First-principles data

We ran ωB97M-V//ωB97X-D3(BJ) on gaseous TiClI⁺ (cation of: chloroiodotitanium) and found that its multiplicity of the most stable spin state is 2.
We ran PBE0-D3(BJ) on the gas-phase reaction W(nPr)Cl5 → WCl5 + nPr (remark: spin-orbit coupling is treated only roughly) and found that its BDE_298 is 93.1 kJ/mol and its ΔS of reaction at T = 298 K and p = 1 bar is 204 J/(mol K).
We ran PBEsol (partly with r2SCAN force constants) + T-matrix and Boltzmann transport on a Si-for-Ga substitution in β-gallium sesquioxide [C2/m, #12] (1 × 10²⁰ defects per cm³ on tetrahedral gallium sites, each of charge +1, excluding scattering by free electrons and holes) (remark: the same calculation in r2SCAN missed its lab check on dopants that give free carriers) and found that its mean phonon-defect scattering rate at 1.5 THz (mass perturbation only) is 0.16 ns⁻¹, its mean phonon-defect scattering rate at 2 THz (mass perturbation only) is 0.60 ns⁻¹, its mean phonon-defect scattering rate at 3 THz (mass perturbation only) is 3.3 ns⁻¹, its mean phonon-defect scattering rate at 4 THz (mass perturbation only) is 14 ns⁻¹ and its mean phonon-defect scattering rate at 6 THz (mass perturbation only) is 30 ns⁻¹.
When the P–vacancy complex (P_Si–V_O) in hafnium(IV) silicate [I4_1/amd, #141] (ground-state configuration in each charge state) is calculated with DFT (r2SCAN) (remark: not checked against measurements), the charge-state transition level (-/+) referenced to the VBM is 4.89 eV, the pressure derivative of the (+1/-1) level position above the valence-band maximum is 16 meV/GPa and the pressure coefficient of the (+1/-1) transition level relative to the conduction band, as depth below the CBM is 8 meV/GPa.
We ran r2SCAN on r2SCAN+rVV10 geometries on substitutional W_Hf defect at the (010) 180° domain wall of Pca2_1 HfO2 (defect of charge +2 at (0, 0, 0) in paraelectric parent coordinates, one per 53 Å² of wall, tetragonal pattern unreversed, polar layers unshifted) (remark: not checked against measurements; uncorrected for its images' field, which can attract the wall) and found that its defect–domain-wall binding energy (positive = attractive) is 0.657 eV and its magnitude of the energy change of the defect from one domain to the other is 0.001 eV.
We ran r2SCAN+rVV10 on tricarbonyl(trimethylenemethane)ruthenium adsorbed on a full inhibitor layer of trichloro(propyl)silane (bound by Si(nPr)Cl3 + H* → SiC3H7Cl2* + HCl; 2.6 per nm²) on a-Si3N4 surface bearing 4.3 NH2 groups and 4.3 NH groups per nm² (surface cell area 1.16 nm²) (remark: one patch of a glass that a learned potential made; the slab has a lower form) and found that its nearest-neighbour distance from the molecule's O to surface H is 2.44 Å, its precursor Ru height relative to the top of the undisturbed layer (highest heavy atom) is 0.9 Å and its q_Bader of the adsorbed molecule is -0.01 e.
When a free-standing (011) film of 8 cation layers cut from monoclinic (P21/c) ZrO2 (with 1 HF taken up on each face per 38 Å² cell) is calculated with LDA on r2SCAN+rVV10 geometries (remark: not checked against measurements; sensitive to the arrangement of H), the absolute vacuum-level difference between the two surfaces is 0.00 eV.
When a stack of MoSe2, WSe2 and WSe2 (bottom to top) in AbA BaB CbC stacking (anion positions in capital letters, lowest plane first, strained to remove the lattice mismatch) is calculated with rev-vdW-DF2 (remark: not checked against measurements), the in-plane lattice parameter a is 3.297 Å, the interlayer binding energy per unit area per interface is 22.68 meV Å⁻², the electrostatic potential step Δφ across the slab (vacuum above minus below) is 93.4 mV and the out-of-plane polarization P_2D (positive upward) is 0.827 pC/m.
When cubic scandium sesquioxide [Ia-3, #206] is calculated with RPBE//rev-vdW-DF2 (remark: not checked against measurements), the harmonic formation enthalpy at 298 K relative to solid Sc and gaseous O2 at 1 bar is -3.344 eV/atom.
When the gas-phase ligand exchange HfCl4 + SiH(CH3)3 → HfHCl3 + SiCl(CH3)3 is calculated with PBE0-D3(BJ)//ωB97X-D3(BJ) (remark: not checked against measurements; the saddle lies below the separated products), the ΔH‡ (298 K, singlet path, vs. separated reactants) is 84.2 kJ/mol.
We ran r2SCAN+rVV10 on a C atom (bonded to 3 H and N; one of 2 alike) of intact adsorbed SiH3(NMe2) on bare, unpassivated (110) RuAl (adsorbed at a surface density of 1.00 × 10¹⁴ per cm²) (remark: at best metastable, as a reacted form is lower) and found that its length of the shortest carbon–hydrogen bond is 1.09 Å, its longest C-H bond distance is 1.10 Å, its d_C-N is 1.49 Å and its vertical offset Δz from the highest non-H atom of the pre-adsorption surface is 3.1 Å.
We ran transition-state theory on optB88-vdW//r2SCAN+rVV10 on the reaction [C4H10O3P]* + MoOCl4 → Cl* + [C4H10O3P]MoOCl3* at a full inhibitor layer of butylphosphonic acid (bound by BuPO3H2 → PC4H10O3* + ½ H2; 5.4 per nm²), less one molecule per cell, on bare tungsten(110) (lateral cell area 1.48 nm², under 10 Pa of gas) (remark: not checked against measurements; each molecule is taken to wait as the bound ion; from a constrained structure, not a true saddle; the adsorbed precursor is ionized, so this holds only at about one per cell; the reference layer relaxed to a lower form; with estimated vibrations) and found that its log10 of the rate constant from the adsorbed state in s⁻¹ at 400 °C is 1.8.
When gaseous GaEt2 (name: diethylgallium) is calculated with ωB97M-V//ωB97X-D3(BJ), the Ga 4p character of the orbital vacated on vertical ionization is 40 %, the Ga 4s character of the orbital vacated on vertical ionization is 22 %, the C 2p character of the orbital vacated on vertical ionization is 20 %, the H 1s character of the orbital vacated on vertical ionization is 6 %, the portion of the vertically ionised orbital falling outside the shells occupied in the free atoms is 8 % and the r_rms of the orbital vacated on vertical ionisation is 1.9 Å.
We ran DFT (r2SCAN) on an In atom (bonded to 5 O; 3.74 Å from the defect) at an O vacancy holding one H (charge -1; as H on metal; the missing O was bonded to 2 In, 1 Ga and 1 Zn; nearest metals Zn at 1.8 Å, Ga at 1.9 Å, In at 2.0 Å, In at 2.6 Å and In at 3.8 Å) in low-density a-InGaZnO4 model with ρ = 5.24 g·cm⁻³ (remark: not checked against measurements; a learned potential made the glass; it may ionize in a larger cell; metals trap two of the electrons, and in HSE06 such forms are almost never as stable as charge +1; without the cell's charged background, about 0.2 eV higher per unit of positive charge; with the core hole its sign may differ) and found that its initial-state In 1s core-level binding energy shift relative to the In average in the defect-free film is -0.39 eV and its initial-state ΔBE(In 1s) vs. the same atom without the defect is 0.22 eV.
We ran harmonic transition-state theory on r2SCAN+rVV10//rev-vdW-DF2 on SiH(CH3)2* dissociation into SiHCH3* and CH3* on Ru(0001) (remark: the same calculation in rev-vdW-DF2 missed its lab check on barriers) and found that its log10 of the rate constant of the forward reaction in s⁻¹ at 200 °C is 8.5, its log10 of the rate constant of the forward reaction in s⁻¹ at 300 °C is 9.3 and its log10 of the rate constant of the forward reaction in s⁻¹ at 400 °C is 9.8.
When surface decomposition of CH2CC* to CHCC* + H* on the Si termination of NiSi2(111) is calculated with rev-vdW-DF2 (remark: not checked against measurements), the reaction energy with each species adsorbed separately is 0.48 eV.